Simulation summary

trigonal Pb2TiO6 in P-31m
functional: HSE06
theoretical lowest direct bandgap: 2.416 eV

cubic Co2Si in Fm-3m, ε_biax = +2% in the (001) plane, all other strains zero
functional: HSE06
theoretical electronic band gap: 0.0 eV
observed: unstrained Co2Si (Pnma): band gap = 0 eV (metallic, no gap)

cubic IrNaK2H6 in Fm-3m
functional: PET-MAD-S 1.6 (machine-learned potential)
formation energy from the elements: -0.4 eV per atom

hexagonal YTeH in P63/mmc
functional: optPBE-vdW
electron band mass: 0.39 m_0

orthorhombic MgK2H3F in Immm, (001) in-plane biaxial strain of -1%
functional: r2SCAN
cell length a: 3.943 Å
lattice parameter b: 4.018 Å
cell length c: 13.52 Å
crystallographic density D_x: 1.931 g/cm3
average nearest-neighbor distance: 2.214 Å
shortest bond length from K to its first coordination sphere: 2.766 Å

Y4AgGa in P4/mmm
functional: WC
DOS near E_F (about ±0.2 eV): 1.311 states/eV per atom

orthorhombic Al2Cu2Pt3Ag in Fmmm
functional: EAM (force field)
remark: doubtful: it relaxed to a cell whose proportions differ from the given one's by over 8%
speed of sound (shear waves, polycrystal): 2.142 km/s
Θ_D (elastic): 296.0 K

monoclinic Zn3Mg3SSe2Te3 in Pm
functional: PBEsol+D3(BJ)
remark: doubtful: it includes the strain energy of another functional's geometry
formation energy from the elements: -0.7 eV per atom